Computed values

## HF(aq) + Al(OH)₂(NHAlF(OH)(H₂O))(H₂O)(aq) → Al(OH)₂(NH₂)(H₂O)(aq) + AlF₂(OH)(H₂O)(aq), undissociated molecules at 1 mol/L in pure water, no explicit solvent
ωB97M-V/C-PCM//B3LYP-D4 results
remark: checked against only a few measurements
Gibbs energy of reaction at 25 °C: -79.8 kJ/mol

## aqueous-phase reaction between H₂O and Hf(OH)₃(OHfF₂(OH)) producing HfF₂(OH)₂ and Hf(OH)₄, undissociated molecules at 1 mol/L in pure water, no explicit solvent
r2SCAN-D4/SMD//B3LYP-D4 results
remark: checked against only a few measurements
Gibbs energy of reaction at 25 °C: 7.0 kJ/mol

## aqueous reaction with reactants HF and GeH(OH)(SiH₃)₂ and products H₂O and GeHF(SiH₃)₂, undissociated molecules at 1 mol/L in pure water, no explicit solvent
DLPNO-CCSD(T)/CBS//B3LYP-D4 plus ωB97M-V/SMD solvation results
remark: checked against only a few measurements; the continuum hydrates HF too weakly
Gibbs energy of reaction at 25 °C: -27.7 kJ/mol

## aqueous reaction with reactants NH₂OH and Ge(OH)(SiH₃)₃ and products Ge(OH)(ONH₂)(SiH₃)₂ and SiH₄, undissociated molecules at 1 mol/L in pure water, no explicit solvent
ωB97M-V/C-PCM//B3LYP-D4 results
remark: checked against only a few measurements
Gibbs energy of reaction at 25 °C: -20.8 kJ/mol

## the aqueous reaction SiF2(NH2)(N(SiH3)2) + H2O2 → SiF2(NH2)(OOH) + SiH3(NHSiH3), undissociated molecules at 1 mol/L in pure water, no explicit solvent
ωB97M-V/C-PCM//B3LYP-D4 results
remark: checked against only a few measurements
Gibbs energy of reaction at 25 °C: -15.1 kJ/mol

## aqueous reaction with reactants HF and Si(OH)₂(CF₃)(OSiH₃) and products SiH₃(OH) and SiF(OH)₂(CF₃), undissociated molecules at 1 mol/L in pure water, no explicit solvent
r2SCAN-D4/SMD//B3LYP-D4 results
remark: checked against only a few measurements; the continuum hydrates HF too weakly
Gibbs energy of reaction at 25 °C: -23.5 kJ/mol

## the aqueous reaction H3PO4 + Hf(OH)3(OHfF2(OH)) → P(O)(OH)2(OHfF2(OH)) + Hf(OH)4, undissociated molecules at 1 mol/L in pure water, no explicit solvent
DLPNO-CCSD(T)/CBS//B3LYP-D4 plus ωB97M-V/SMD solvation results
remark: checked against only a few measurements
Gibbs energy of reaction at 25 °C: -6.4 kJ/mol

## aqueous reaction H2O + H16GeSi9 (SMILES [SiH2]1[SiH]2[SiH2][SiH]3[SiH2][SiH]1[SiH2][GeH]([SiH2]2)[SiH2]3) → H18GeOSi9 (SMILES O[SiH2][SiH]1[SiH2][SiH]2[SiH2][GeH2][SiH2][SiH]([SiH2]1)[SiH2]2), undissociated molecules at 1 mol/L in pure water, no explicit solvent
r2SCAN-D4/SMD//B3LYP-D4 results
remark: checked against only a few measurements
Gibbs energy of reaction at 25 °C: -9.9 kJ/mol

## the aqueous reaction SiF3(SiH2SiH3) + H2O → SiF3(OH) + Si2H6, undissociated molecules at 1 mol/L in pure water, no explicit solvent
ωB97M-V/SMD//B3LYP-D4 results
remark: checked against only a few measurements
Gibbs energy of reaction at 25 °C: -117.0 kJ/mol
electronic energy of reaction: -97.8 kJ/mol

## transformation of H₃PO₄ plus TiF₃(NH₂) into NH₃ plus TiF₃(OP(O)(OH)₂) under aqueous conditions, undissociated molecules at 1 mol/L in pure water, no explicit solvent
PBE0-D3(BJ)/SMD//B3LYP-D4 results
remark: checked against only a few measurements
Gibbs energy of reaction at 25 °C: -42.9 kJ/mol

## aqueous reaction with reactants SiF(OH)₂(CH₃) and H₂O₂ and products SiF(OH)₂(OCH₃) and H₂O, undissociated molecules at 1 mol/L in pure water, no explicit solvent
ωB97M-V/C-PCM//B3LYP-D4 results
remark: checked against only a few measurements
Gibbs energy of reaction at 25 °C: -322.8 kJ/mol

## aqueous reaction with reactants HOCl and Si(GeH₃)₄ and products HCl and Si(GeH₃)₃(OGeH₃), undissociated molecules at 1 mol/L in pure water, no explicit solvent
ωB97M-V/SMD//B3LYP-D4 results
remark: checked against only a few measurements
Gibbs energy of reaction at 25 °C: -314.3 kJ/mol
electronic energy of reaction: -315.9 kJ/mol